DFT results

Sc4Ru7Ge6 in Im-3m was studied in LDA, where its theoretical bandgap energy equals 0.00 eV.
Within r2SCAN+rVV10, vacancy-ordered double perovskite rubidium hexachlorotellurate is found to have an enthalpy of formation of -1.56 eV per atom. Measurements on it find a formation enthalpy of -1237 kJ/mol (single crystal, 298 K).
Within r²SCAN, HgIn2Te2 in P21/m is found to have a theoretical bandgap energy of 0.00 eV.
Ca2IrIn8 in P4/mmm was studied in r²SCAN, where its density ρ equals 7.44 g/cc, its energy relative to competing phases equals 14 meV/atom, its cohesive energy (E_coh) equals 3.19 eV per atom and its electronic density of states at the Fermi level N(E_F) equals 0.37 per eV per atom.
Ba2Mg3H10 in C2/m was studied in HSE, where its theoretical bandgap energy equals 4.04 eV.
Within AFQMC on cohesion (with the RPA's size correction), γ-silver iodide is found to have a cohesive energy from auxiliary-field quantum Monte Carlo of 2.487 eV per atom and a proportion of the cohesion energy arising from correlation effects of 44 %. As measured, AgI (phase not stated) has a cohesive energy of 109 kcal/mol.
Within derived from r2SCAN and from the RPA on formation and cohesion (on r2SCAN's orbitals), Cu2AlBSe4 in I-4 is found to have a RPA correction to the DFT formation energy of -0.09 eV per atom.
Within r2SCAN+rVV10, MnGe2Se4 in Pnma is found to have a shear modulus G of 15 GPa and a Young modulus of 40 GPa.
Within r²SCAN, AuTaS2 in P-6m2 is found to have an enthalpy of formation of -0.89 eV per atom.
Within derived from diffusion Monte Carlo on cohesion (with LDA's fixed nodes) and from the RPA on formation and cohesion (on r2SCAN's orbitals), MgAl2SiN4 in I-42m is found to have a RPA underestimation of the cohesive energy of 0.21 eV per atom.
GdNi3 in R-3m was studied in r²SCAN, where its B_0 equals 139 GPa.
Li4Ge3 in C2/m was studied in r²SCAN, where its enthalpy of formation equals -0.27 eV per atom.
a (001)-oriented Mn13Fe3 surface in Amm2 was studied in r²SCAN, where its surface energy γ equals 1.88 J/m^2.
BaB2Se4 in Cccm was studied in r2SCAN+rVV10, where its enthalpy of formation equals -0.85 eV per atom.
yttrium pentaphosphide in P21/m was studied in r²SCAN, where its atomic volume equals 20.5 Å³/atom.
spiroffite-type Co2Te3O8 was studied in HSE, where its magnetization M equals 0.00 μB/atom.
Within r2SCAN+rVV10, CuCdAlTe3 in Cm is found to have a shear modulus G of 21 GPa and a Young modulus of 56 GPa.
Mg2PN3 in Cmc21 was studied in r2SCANh, where its theoretical lowest direct bandgap equals 5.77 eV, its density ρ equals 3.14 g/cc and its energy relative to competing phases equals -249 meV/atom.
Within r²SCAN, a (11-21)-oriented La2IrGe3 surface in P6/mmm is found to have a surface energy γ of 1.11 J/m^2.
Al5C3N in P63mc was studied in the RPA on the bulk modulus (on r2SCAN's orbitals), where its RPA bulk modulus equals 170 GPa.
Li4Ti7O16 in Pnnm was studied in r2SCAN+U, where its magnetization M equals 0.00 μB/atom.
Sc6Ni2Ru in I4/mcm was studied in r²SCAN, where its atomic volume equals 19.2 Å³/atom.
a (110)-oriented Nb3Ni3C surface in Fd-3m (no spin) was studied in GGA-PBEsol, where its surface energy γ equals 2.64 J/m^2.
Within r²SCAN, a (10-17)-oriented LiNbO3-type zinc metastannate surface in R3c is found to have a surface energy γ of 1.63 J/m^2.
a (101)-oriented Ti2NbZn surface in I4/mmm was studied in r²SCAN, where its work function Φ equals 3.81 eV.
a (010)-oriented Cs2LiVO4 surface in Cmc21 was studied in r²SCAN, where its surface energy γ equals 0.16 J/m^2.
MgZr5N6 in C2/m was studied in r²SCAN, where its atomic volume equals 11.8 Å³/atom.
Mg3SbN in Pm-3m was studied in AFQMC on cohesion (against r2SCAN), where its cohesive energy correction ΔE_coh from AFQMC equals 0.03 eV per atom.
Pr5Fe2B6 in R-3m was studied in r²SCAN, where its density ρ equals 6.59 g/cc, its energy relative to competing phases equals 31 meV/atom and its electronic density of states at the Fermi level N(E_F) equals 0.55 per eV per atom.
Within r2SCAN+rVV10, Mg5O4(OH)2 in R-3m is found to have a density ρ of 3.25 g/cc, an energy relative to competing phases of 12 meV/atom and a cohesive energy (E_coh) of 4.96 eV per atom.
Te2Se in P63mc was studied in vdW-DF-cx, where its atomic volume equals 29.1 Å³/atom.
Within r²SCAN, the (21-30) surface of NiAs-type MnSb in P63/mmc is found to have a work function Φ of 4.47 eV.